First-principles data

We ran r²SCAN+D3(BJ) on 1T-VS2 (P-3m1) and found that its length of lattice vector a is 3.176 angstrom and its c lattice constant is 5.798 angstrom. Measurements on it find a = 3.29, c = 5.66 Å (octahedral, metal-rich sample).